r²SCAN+rVV10 predicts that a free-standing (001) film of 6 cation layers cut from monoclinic (P21/c) HfO2 (with 2 HCl taken up on each face per 26 Å² cell) (remark: not checked against measurements) has an average cation–Cl bond length for surface Cl coordinated to 1 cation of 2.53 angstrom, an average atoms-in-molecules (AIM) charge per surface Cl atom bonded to 1 cation of -0.68 e, an average bond length d_avg of surface Cl coordinated to 2 metal atoms of 2.61 angstrom, an average Bader charge of surface Cl_2c of -0.66 e, an average bond length d_avg of surface O coordinated to 3 metal atoms of 2.06 angstrom and an average Bader charge of surface O_3c of -1.28 e.

r²SCAN+rVV10 gives a substrate-free TiO2 film (tetragonal rutile, P42/mnm) with (101) orientation and 6 layers of cations ((2×1) surface cell of 50 Å², 2 HCl adsorbed per side) (remark: not checked against measurements) an average cation–Cl bond length for surface Cl coordinated to 1 cation of 2.30 angstrom, an average atoms-in-molecules (AIM) charge per surface Cl atom bonded to 1 cation of -0.60 e, an average bond length d_avg of surface O coordinated to 2 metal atoms of 1.80 angstrom, an average Bader charge of surface O_2c of -1.03 e, an average bond length d_avg of surface O coordinated to 3 metal atoms of 1.98 angstrom and an average Bader charge of surface O_3c of -1.19 e.

r²SCAN+rVV10 predicts that a substrate-free SnO2 film (tetragonal rutile, P42/mnm) with (100) orientation and 6 layers of cations ((2×1) surface cell of 30 Å², 2 HCl adsorbed per side) (remark: not checked against measurements) has an average cation–Cl bond length for surface Cl coordinated to 1 cation of 2.39 angstrom, an average atoms-in-molecules (AIM) charge per surface Cl atom bonded to 1 cation of -0.59 e, an average bond length d_avg of surface O coordinated to 3 metal atoms of 2.07 angstrom, an average Bader charge of surface O_3c of -1.29 e, a ⟨M–OH⟩ bond length for surface OH shared by 2 metal centers of 2.05 angstrom and an average Bader charge per surface OH group with 2 cation neighbors of -0.65 e.

r²SCAN+rVV10 gives a free-standing (011) film of 8 cation layers cut from polar orthorhombic (Pca21) Hf0.5Zr0.5O2 (polar axis c, Hf and Zr in alternate planes, with 1 × (O replaced by 2 Cl) on each face per 37 Å² cell, faces named by its polarization as cut) (remark: not checked against measurements; the film left that phase as it relaxed, and what it became depends on the search) a mean bond length of Cl bound to 1 cation (at the polarization's positive face) of 2.36 Å, a mean Bader charge of Cl bound to 1 cation (at the polarization's positive face) of -0.64 e, an average metal–chlorine bond distance for Cl bonded to 2 cations at the positively poled surface of 2.70 angstrom, a ⟨q_Bader⟩ of Cl_2c at the positive polar surface of -0.70 e, an average metal–oxygen bond distance for O bonded to 3 cations at the positively poled surface of 2.08 angstrom and a ⟨q_Bader⟩ of O_3c at the positive polar surface of -1.29 e.

r²SCAN+rVV10 gives a free-standing (101) film of 8 cation layers cut from polar orthorhombic (Pca21) ZrO2 (polar axis c, with 3 HCl taken up on each face per 37 Å² cell) (remark: not checked against measurements; it may have no barrier to the lower form; only metastable) a mean bond length of Cl bound to 1 cation (at the polarization's positive face) of 2.41 Å, a mean Bader charge of Cl bound to 1 cation (at the polarization's positive face) of -0.62 e, an average metal–chlorine bond distance for Cl bonded to 3 cations at the positively poled surface of 2.76 angstrom, a ⟨q_Bader⟩ of Cl_3c at the positive polar surface of -0.69 e, an average metal–oxygen bond distance for O bonded to 3 cations at the positively poled surface of 2.14 angstrom and a ⟨q_Bader⟩ of O_3c at the positive polar surface of -1.30 e.